First-principles data

Task: estimate the r2SCAN+rVV10 result for an isolated slab with 6 metal-atom layers built from bulk P42/nmc HfO2 in the (101) orientation (indices referred to a 3.6 × 3.6 × 5.2 Å cell, clean surfaces, 1 Ba substituting for Hf and 1 O vacancy per 45 Å² surface cell, dopants in the top cation layer) (remark: not checked against measurements; the doped film is only metastable).
Answer: solution energy (taking up rock-salt BaO and giving off monoclinic HfO2) -2.018 eV per Ba and change in vacuum-level discontinuity on dopant incorporation (surface near the dopants minus remote surface) -1.28 eV